Computed values

FeO20Ru4Sr10 (I4/m, tetragonal)
functional: r2SCAN+U
shear elastic modulus: 73.8 GPa
Young's modulus (Y): 188 GPa
Poisson ratio (ν): 0.28
density: 5.72 g/cm3
bulk modulus −V(∂P/∂V): 140 GPa
universal anisotropy factor AU: 0.22

Ca2Ga3Pd4Si (P-4m2, tetragonal)
functional: r²SCAN
shear elastic modulus: 17.4 GPa
Young's modulus (Y): 49.1 GPa
Poisson ratio (ν): 0.41
density: 6.69 g/cm3
bulk modulus −V(∂P/∂V): 83.8 GPa
universal anisotropy factor AU: 4.0

RbSb2(PO4)(SO4)2 (P-1)
functional: r²SCAN
shear elastic modulus: 16.5 GPa
Young's modulus (Y): 41.5 GPa
Poisson ratio (ν): 0.26
density: 3.86 g/cm3
bulk modulus −V(∂P/∂V): 26.4 GPa
universal anisotropy factor AU: 1.4

Ga6PdRu5 (Immm, orthorhombic)
functional: r²SCAN
shear elastic modulus: 102 GPa
Young's modulus (Y): 264 GPa
Poisson ratio (ν): 0.30
density: 10.5 g/cm3
bulk modulus −V(∂P/∂V): 216 GPa
universal anisotropy factor AU: 0.01

Fe4GaGeIr2 (P-4m2, tetragonal)
functional: r²SCAN
shear elastic modulus: 55.6 GPa
Young's modulus (Y): 153 GPa
Poisson ratio (ν): 0.37
density: 12 g/cm3
bulk modulus −V(∂P/∂V): 201 GPa
universal anisotropy factor AU: 7.0

O6Sc2TiV (R3, rhombohedral)
functional: r2SCAN+U
shear elastic modulus: 86.5 GPa
Young's modulus (Y): 225 GPa
Poisson ratio (ν): 0.30
density: 4.28 g/cm3
bulk modulus −V(∂P/∂V): 186 GPa
universal anisotropy factor AU: 0.11

CoMnO4 (C2/m, monoclinic)
functional: r2SCAN+U+rVV10
shear elastic modulus: 45.9 GPa
Young's modulus (Y): 115 GPa
Poisson ratio (ν): 0.25
density: 4.83 g/cm3
bulk modulus −V(∂P/∂V): 42.8 GPa
universal anisotropy factor AU: 13

Mn3Nb5 (P4/mmm, tetragonal)
functional: r²SCAN
shear elastic modulus: 82.6 GPa
Young's modulus (Y): 220 GPa
Poisson ratio (ν): 0.33
density: 8.57 g/cm3
bulk modulus −V(∂P/∂V): 215 GPa
universal anisotropy factor AU: 0.33